Formula & Space group & System & Theory & Result \\
\hline
orthorhombic WTaCN & #25 & ion: Cu, by: interstitial & the learned potential PET-MAD (on structures that it relaxed and DFT didn't) & activation energy for interstitial copper hopping from a machine-learning force field 2.27 eV; MLIP copper interstitial migration energy for three-dimensional diffusion 4.27 eV \\
orthorhombic Nb2N3 & #62 & ion: Cu, by: interstitial & the learned potential PET-MAD (on structures that it relaxed and DFT didn't) & activation energy for interstitial copper hopping from a machine-learning force field 2.84 eV; MLIP copper interstitial migration energy for three-dimensional diffusion 4.38 eV \\
tetragonal Ni2PaB2C & #139 & ion: Cu, by: interstitial & the learned potential PET-MAD (on structures that it relaxed and DFT didn't) & activation energy for interstitial copper hopping from a machine-learning force field 0.34 eV \\